First-principles data

amorphous In-Ga-Zn oxide (In:Ga:Zn = 1:4:1), O atom (bonded to 3 Ga; 2.83 Å from the defect) at an O vacancy holding two H (charge +2; as one H on metal and a hydroxyl; the missing O was bonded to 1 In, 1 Ga and 1 Zn; nearest metals Ga at 2.0 Å, In at 2.2 Å, Zn at 2.2 Å, Ga at 3.2 Å and Ga at 3.8 Å) | DFT (r2SCAN) (remark: such values missed their lab check; a learned potential made the glass) | NQCC C_Q for ¹⁷O: 5.42 MHz | η (EFG): 0.24
α-quartz SiO2 in P3221, As on Si's site next to Ga on Si's site, charge -1, spin 1/2, about C1 symmetry, nucleus: Ga with 4 O at 1.80 to 1.82 Å, part of the defect, 3.25 Å from the atom with the most spin | hybrid DFT (HSE06) (remark: this charge is never the stable one; the isotropic part lacks core polarization) | principal value of A(⁶⁹Ga) closest to zero: 58.8 MHz | intermediate-magnitude principal value of the ⁶⁹Ga hyperfine tensor: 59.0 MHz | largest-magnitude principal value of the ⁶⁹Ga hyperfine tensor: 69.0 MHz
interstitial O near the interface of HfO2/SiO2 on Si(110), 1.6 Å into the amorphous HfO2 from interface 3, the second interface of SiO2 with HfO2, bonded to 2 Hf + 1 O at charge 0, bonded to 3 Hf at charge -2 | TASK (remark: one site in one model; one charge is only metastable; the defect moves or rebonds away from this site; the same calculation in HSE06 missed its lab check) | defect level (0/-2) above EV of silicon: -0.96 eV
amorphous indium zinc oxide with an atomic In:Zn ratio of 1:3, O atom (bonded to 4 Zn; 3.40 Å from the defect) at interstitial H (charge -1; as a hydroxyl; nearest metals In at 2.5 Å, Zn at 2.5 Å, Zn at 2.6 Å, Zn at 2.6 Å and Zn at 2.7 Å) | DFT (r2SCAN) (remark: such values missed their lab check; a learned potential made the glass; it may ionize in a larger cell; metals trap two of the electrons, and in HSE06 such forms are almost never as stable as charge +1; includes a lasting rearrangement of the glass) | NQCC C_Q for ¹⁷O: 1.56 MHz | η (EFG): 0.11